First-principles data

Formula, Symmetry, Functional, Result
Ba2InPaS6, P21/c, r2SCAN+rVV10, E_form -1.9 eV/atom
Ba3ZnGa2, Cmmm, DFT-r2SCAN, Ba 5p electron count per atom (filled states) 6.0; band center ε_5p − E_F of occupied Ba states -13.98 eV; Zn 3d electron count per atom (filled states) 10; band center ε_3d − E_F of occupied Zn states -7.35 eV; Ga 4s electron count per atom (filled states) 1.7; band center ε_4s − E_F of occupied Ga states -5.58 eV